First-principles data

Task: estimate the r2SCAN+rVV10 result for Cu3As2 (Cmcm).
Answer: formation energy 0.08 eV per atom

Task: estimate the r2SCAN+rVV10 result for Zn3CoTe4 (P-4m2).
Answer: formation energy -0.39 eV per atom

Task: estimate the r2SCAN result for Ge2Si (P-1).
Answer: formation energy 0.01 eV per atom

Task: estimate the r2SCAN result for RuCu3Si3 (P21/m).
Answer: formation energy -0.19 eV per atom

Task: estimate the r2SCAN result for Ca3As2 (Cmcm).
Answer: formation energy -1.32 eV per atom

Q: What does r2SCAN give for Cd2InSbTe2 (Imm2)?
A: The formation energy is -0.44 eV per atom.

Task: estimate the r2SCAN result for AgTiVO5 (P212121).
Answer: formation energy -2.35 eV per atom

Q: What does HSE06 give for Mn2SiO6 (P42/mnm)?
A: The formation energy is -2.00 eV per atom.

Task: estimate the r2SCAN+U result for Ni3Fe2O6 (C2/m).
Answer: formation energy -1.39 eV per atom

Q: What does r2SCAN+rVV10 give for FePdSb6 (Pn-3)?
A: The formation energy is -0.15 eV per atom.

Task: estimate the r2SCAN+rVV10 result for Na4AlNH4 (P3m1).
Answer: formation energy -0.50 eV per atom

Q: What does r2SCAN+rVV10 give for ScCrTaO7 (Ima2)?
A: The formation energy is -2.71 eV per atom.

Task: estimate the r2SCAN result for LaMnCoSn2 (P4/nmm).
Answer: formation energy -0.41 eV per atom

Q: What does r2SCAN give for ZrMo2N4 (C2/c)?
A: The formation energy is -0.91 eV per atom.

Task: estimate the r2SCAN result for scheelite-type scandium phosphate.
Answer: formation energy -3.06 eV per atom

Task: estimate the r2SCAN result for In2IrO5 (Cc).
Answer: formation energy -1.43 eV per atom

Q: What does r2SCAN give for AgZnAlO3 (Cm)?
A: The formation energy is -1.95 eV per atom.

Q: What does r2SCAN give for Ti12CrAl3 (P-6m2)?
A: The formation energy is -0.18 eV per atom.

Q: What does r2SCAN give for Zn2MoO5 (Ama2)?
A: The formation energy is -1.79 eV per atom.

Task: estimate the r2SCAN result for IrCu2Ag (P4mm).
Answer: formation energy 0.03 eV per atom

Task: estimate the r2SCAN result for GeNbO (P21).
Answer: formation energy -1.45 eV per atom

Task: estimate the r2SCAN+U result for InTiO3 (P2/m).
Answer: formation energy -2.49 eV per atom

Q: What does r2SCAN+rVV10 give for Cu5AlO3S (P-1)?
A: The formation energy is -1.09 eV per atom.

Q: What does r2SCAN+rVV10 give for In2SiS5 (P21)?
A: The formation energy is -0.72 eV per atom.